| crystal | symmetry | case | method | remark | result |
|---|---|---|---|---|---|
| θ-Al2O3 | C2/m | vacancy of Al, charge 0, spin 3/2, on the Al site with 4 O at a mean 1.77 Å, about C2 symmetry, nucleus: O with 4 Al at 1.81 to 2.03 Å, 2.63 Å from the atom with the most spin, mean of 4 alike | DD-PBE0 on HSE06 geometries | the ground state is unsure | ¹⁷O A_iso -2.34 MHz; anisotropic ¹⁷O hyperfine coupling constant b (A∥ = a + 2b) -1.64 MHz; ¹⁷O CQ -1.00 MHz; integrated spin magnetization in the atom's Voronoi volume 0.025 electrons |
| alpha-quartz SiO₂ | P3₂21 | (F_O + F_O) complex, charge +1, spin 1/2, about C1 symmetry, nucleus: O with 2 Si at 1.59 to 1.63 Å, 1.59 Å from the atom with the most spin, the lower in isotropic coupling's size of 2 such | r²SCAN on HSE06 geometries | this charge is never the stable one; in a test radical the isotropic part was over 25% off the all-electron value | ¹⁷O A_iso -41.3 MHz; anisotropic ¹⁷O hyperfine coupling constant b (A∥ = a + 2b) -8.13 MHz |